Simulation summary

[LAK] La4Pd3Rh (space group Cm) (remark: doubtful: it includes the strain energy of another functional's geometry): enthalpy of mixing ΔH_mix from the Cmcm end members LaRh and LaPd = -11.85 meV atom⁻¹